Q: What does r2SCAN+rVV10 give for CuInZrTeSe2 in Cmcm?
A: The mean Bader basin volume (Cu) is 13.9 Å³, the mean Bader basin volume (In) is 26.7 Å³, the mean Bader basin volume (Zr) is 14.0 Å³, the mean Bader basin volume (Te) is 33.3 Å³ and the mean Bader basin volume (Se) is 30.8 Å³.